Calculated properties

* tetragonal Cu₃Al (No. 139): r2SCAN softest optical mode frequency at q = 0 (negative if unstable) 153.9 cm⁻¹